## Ca4SmB3O10 (Cm), Sr_Ca center (site 1 of 2), 1 in every 8 substituted
PBEsol results
M_tot per cell: 10 μ_B
largest local spin magnetic moment μ_spin: 4.906 μ_B

## NiCu5 (P-3m1)
mBEEF results
remark: doubtful: it includes the strain energy of another functional's geometry
ΔH_f: 0.0 eV per atom